Simulation summary

BeZn4S5 (I-4m2, #119), antisite S on the Zn sublattice (S_Zn), 4e site (0, 0, 0.41) / HSE06 / double donor level (1+/2+) above E_v: 0.13 eV / double donor level (1+/2+) below E_c: 3.62 eV / donor level (0/1+) above E_v: 0.61 eV / donor ionization energy (0/1+): 3.14 eV / acceptor ionization energy (1−/0): 1.88 eV / acceptor level (1−/0) below E_c: 1.87 eV
alpha-alumina (R-3c, #167), C-C pair (C_Al–C_Al) / HSE06 (remark: C_Al–C_Al(-4) may not be converged; C_Al–C_Al(-6) may not be converged) / transition level (6−/4−) above E_v: 6.93 eV / transition level (6−/4−) below E_c: 1.18 eV
ordered CuBSe0.5S1.5 (C2, #5), B-site Si (Si_B) / HSE06 / transition level (1−/1+) above E_v: 2.03 eV / transition level (1−/1+) below E_c: 0.54 eV
RuTaSb (F-43m, #216), Sb-site N (N_Sb) / HSE06 / transition level (1+/4+) above E_v: 0.15 eV / transition level (1+/4+) below E_c: 1.14 eV / double acceptor level (2−/1−) above E_v: 0.83 eV / double acceptor level (2−/1−) below E_c: 0.46 eV / triple acceptor level (3−/2−) above E_v: 1.00 eV / triple acceptor level (3−/2−) below E_c: 0.29 eV
PtMgSr3O6 (R-3c, #167), Pt-site vacancy (V_Pt) / r2SCAN with HSE06 band edges / transition level (2−/0) above E_v: 1.20 eV / transition level (2−/0) below E_c: 3.29 eV / transition level (4−/3−) above E_v: 1.85 eV / transition level (4−/3−) below E_c: 2.64 eV
Sc2Se2S (C2/m, #12), S-site N (N_S) / HSE06 (remark: further charges may be stable) / transition level (1−/1+) above E_v: 0.05 eV / transition level (1−/1+) below E_c: 1.48 eV
BaSbO2Cl (Cmcm, #63), Cl-site S (S_Cl) / r2SCAN with HSE06 band edges / acceptor ionization energy (1−/0): 1.25 eV / acceptor level (1−/0) below E_c: 2.73 eV
monoclinic zirconia (P21/c, #14), F-Ga pair (F_i–Ga_Zr) / r2SCAN / transition level (2−/0) above E_v: 1.23 eV
ordered ZnSe0.875S0.125 (F-43m, #216), Zn-site Fe (Fe_Zn), 16e site (0.62, 0.62, 0.62) / HSE06 / donor level (0/1+) above E_v: 0.23 eV / donor ionization energy (0/1+): 2.23 eV
stannite-type SnHgCu2Te4, Hg-site Li (Li_Hg) / r2SCAN+rVV10 with HSE06 band edges / acceptor ionization energy (1−/0): 0.03 eV / acceptor level (1−/0) below E_c: 0.36 eV
BiAsO4 (P21/c), Cl on O's site, site 4e at 0.16 0.5 0.24 / HSE06 / transition level (1−/1+) above E_v: 3.24 eV / transition level (1−/1+) below E_c: 1.58 eV
zinc hexafluorotitanate (ZnTiF6) (R-3, #148), F self-interstitial (F_i) / r2SCAN with HSE06 band edges / donor level (0/1+) above E_v: 1.43 eV / donor ionization energy (0/1+): 5.12 eV / acceptor ionization energy (1−/0): 2.37 eV / acceptor level (1−/0) below E_c: 4.18 eV
PdCuSbS3 (P212121, #19), S-site F (F_S), on the 4a site, fractional coordinates 0.22, 0.13, 0.91 / r2SCAN with HSE06 band edges (remark: further charges may be stable) / transition level (1−/1+) above E_v: 0.89 eV / transition level (1−/1+) below E_c: 0.46 eV
HgAg4Ge2S7 (Cc, #9), antisite Hg on the Ag sublattice (Hg_Ag), on the 4a site, fractional coordinates 0.06, 0.28, 0.36 / r2SCAN with HSE06 band edges / donor level (0/1+) above E_v: 1.61 eV / donor ionization energy (0/1+): 0.01 eV
chalcopyrite silver aluminum sulfide (I-42d, #122), Al-site Mg (Mg_Al) / r2SCAN with HSE06 band edges / acceptor ionization energy (1−/0): 0.30 eV / acceptor level (1−/0) below E_c: 2.86 eV
CuCaAs (P63/mmc, #194), As-site vacancy (V_As) / HSE06 (remark: further charges may be stable) / donor level (0/1+) above E_v: 0.49 eV / donor ionization energy (0/1+): 0.02 eV
kyawthuite (bismuth antimonate), Sb-site W (W_Sb) / HSE06 / donor level (0/1+) above E_v: 3.34 eV / donor ionization energy (0/1+): 0.95 eV / acceptor ionization energy (1−/0): 4.07 eV / acceptor level (1−/0) below E_c: 0.23 eV / double acceptor level (2−/1−) above E_v: 4.21 eV / double acceptor level (2−/1−) below E_c: 0.08 eV
TiCuNaS3 (Pnma, #62), Cu-site vacancy (V_Cu) / r2SCAN with HSE06 band edges (remark: further charges may be stable) / acceptor ionization energy (1−/0): 0.34 eV / acceptor level (1−/0) below E_c: 0.62 eV
ZrMgN2 (R-3m, #166), N-site O (O_N) / HSE06 (remark: further charges may be stable) / donor level (0/1+) above E_v: 2.04 eV / donor ionization energy (0/1+): 0.00 eV
Si2Se (Cmcm, #63), Se-site Br (Br_Se) / HSE06 / donor level (0/1+) above E_v: 0.43 eV / donor ionization energy (0/1+): 0.07 eV
wurtzite gallium nitride, Sn-C pair (Sn_Ga–C_N) / r2SCAN / donor level (0/1+) above E_v: -0.10 eV
strontium magnesium fluoride (SrMgF4) (Cmc21, #36), Mg-site Li (Li_Mg) / r2SCAN with HSE06 band edges (remark: further charges may be stable) / acceptor ionization energy (1−/0): 2.84 eV / acceptor level (1−/0) below E_c: 6.28 eV
AgNa3O2 (Ibam, #72), O self-interstitial (O_i) / HSE06 (remark: further charges may be stable) / acceptor ionization energy (1−/0): 1.34 eV / acceptor level (1−/0) below E_c: 0.93 eV
InAlTe3 (Cc), Te on Al's site / HSE06 / donor level (0/1+) above E_v: 0.37 eV / donor ionization energy (0/1+): 1.24 eV / acceptor ionization energy (1−/0): 0.60 eV / acceptor level (1−/0) below E_c: 1.01 eV / transition level (3−/1−) above E_v: 1.54 eV / transition level (3−/1−) below E_c: 0.07 eV
CsSmC2O6 (C2/c, #15), antisite Sm on the Cs sublattice (Sm_Cs) / DD-RSH-CAM (remark: further charges may be stable; 4f levels left out) / transition level (0/2+) above E_v: 5.82 eV / transition level (0/2+) below E_c: 2.97 eV
disilicon dinitride oxide (Si2N2O) (Cmc21, #36), P-P pair (P_Si–P_Si) / PBE0 / transition level (0/2+) above E_v: 3.70 eV / transition level (2−/0) above E_v: 5.88 eV
BiAg3O3 (I41, #80), Ag self-interstitial (Ag_i) / HSE06 (remark: further charges may be stable) / transition level (1−/1+) above E_v: 2.10 eV / transition level (1−/1+) below E_c: 0.52 eV
CaBa2F6 (Immm, #71), H interstitial (H_i) / HSE06 / transition level (1−/1+) above E_v: 5.86 eV / transition level (1−/1+) below E_c: 2.80 eV
Y3ScO6 (Cmc21), Mg on Y's site, site 8b at 0.2 0.39 0.05 / HSE06 / transition level (1−/1+) above E_v: 1.00 eV / transition level (1−/1+) below E_c: 4.39 eV
Cu2CdGeTeS3 (Cm), Mg on Cu's site / HSE06 / donor level (0/1+) above E_v: 1.19 eV / donor ionization energy (0/1+): 0.01 eV
ordered ZnSe0.5S0.5 (P-4m2, #115), antisite Se on the Zn sublattice (Se_Zn) / HSE06 (remark: further charges may be stable) / double donor level (1+/2+) above E_v: 0.18 eV / double donor level (1+/2+) below E_c: 2.57 eV / donor level (0/1+) above E_v: 0.54 eV / donor ionization energy (0/1+): 2.22 eV / transition level (2−/0) above E_v: 2.07 eV / transition level (2−/0) below E_c: 0.69 eV
Rb3PdH5 (P4/mbm), K on Rb's site, site 4h at 0.18 0.68 0.5 / HSE06 / transition level (0/2+) above E_v: 1.19 eV / transition level (0/2+) below E_c: 2.62 eV